* a-InGaZnO<sub>4</sub> (cooling rate 270 K/ps), Ga atom (bonded to 4 O; 3.18 Å from the defect) at interstitial H (charge -1; as H on metal; nearest metals Ga at 1.6 Å, Zn at 2.5 Å, Zn at 2.8 Å, Ga at 3.1 Å and Ga at 3.2 Å): r²SCAN (remark: not checked against measurements; a learned potential made the glass; usually not the lowest form at this charge; without the cell's charged background, about 0.2 eV higher per unit of positive charge; with the core hole its sign may differ) initial-state Ga 1s binding energy relative to the average for gallium in the defect-free film 0.14 eV, initial-state gallium 1s core-electron binding energy minus that of the same atom without the defect 0.02 eV